Within DFT-LDA, hexagonal Y<sub>6</sub>Cu<sub>6</sub>Te<sub>2</sub>Se [P-62m] (remark: doubtful: it includes the strain energy of another functional's geometry) is found to have a ΔH<sub>f</sub> of -0.7 eV per atom.

Within optB86b-vdW, rhombohedral RbHS(11-20) surface [R3m] (d<sub>slab</sub> = 10.3 Å) is found to have a theoretical band gap of 2.7 eV.

Within HSE06 hybrid DFT, the (11-20) surface of CsRbO [R3m] (8.2 Å film) is found to have a VBM depth below vacuum of 2.5 eV.

Within GGA-PBEsol, a neutral Si monovacancy (VSi) (10-fold site) in orthorhombic CoNi<sub>3</sub>Ge<sub>2</sub>Si<sub>2</sub> [Amm2] (32-atom supercell) is found to have a density of states within about 0.4 eV of the Fermi energy of 0.471 states/eV per atom.

Within r2SCAN meta-GGA, monoclinic K<sub>2</sub>HOBr(010) surface [P2<sub>1</sub>/m] (d<sub>slab</sub> = 8.4 Å) is found to have a VBM depth below vacuum of 5.2 eV.

A neutral B-on-Ni antisite (site 2 of 3) in Ni7B3 [P63mc] (40-atom cell, Ni-rich) was studied in optPBE-vdW (remark: doubtful: it includes the strain energy of another functional's geometry), where its ΔE<sub>f</sub> equals 2.5 eV.

Within HSE06 hybrid DFT, a 2D slab of monoclinic MnSnS<sub>4</sub> [P2/m] (number of layers: 3) is found to have a highest spin moment of any atom of 3.578 Bohr magnetons.

Within r2SCAN meta-GGA, a Cd atom occupying an In lattice site (CdIn) in tetragonal InPO<sub>4</sub> [I4<sub>1</sub>/amd] (1/6 substitution) is found to have a net magnetic moment of the simulation cell (spin only) of 1 Bohr magnetons and a highest spin moment of any atom of 0.082 Bohr magnetons.